First-principles data

At the HSE06 level, a silicon-vacancy complex (SiC–VC) in cubic diamond (C) (charge +1, spin 1/2, about C2h symmetry, nucleus: C with 4 C at 1.53 to 1.54 Å, 4.44 Å from the atom with the most spin, mean of 4 alike) shows an A_iso(¹³C) of 3.09 MHz, an anisotropic ¹³C HFC A_aniso (A∥ = A_iso + 2A_aniso) of 0.86 MHz, a spin density integrated over the atom's Voronoi cell of 0.005 electrons, an integrated s spin density inside the atomic PAW sphere of 0.001 electrons and a l = 1 component of the spin population in the atom's PAW sphere of 0.004 electrons.
At the r2SCAN on HSE06 geometries level, molybdenum substituting for silicon (MoSi) in 4H-SiC (P63mc) (4H polytype, charge +1, spin 1/2, on the quasi-cubic site of Si, about Cs symmetry, nucleus: C with 3 Si at 1.88 to 1.91 Å and 1 Mo at 1.98 Å, 1.98 Å from the atom with the most spin, mean of 2 alike) (remark: in a test radical the isotropic part was over 25% off the all-electron value) shows an A_iso(¹³C) of -9.75 MHz and an anisotropic ¹³C HFC A_aniso (A∥ = A_iso + 2A_aniso) of 1.97 MHz.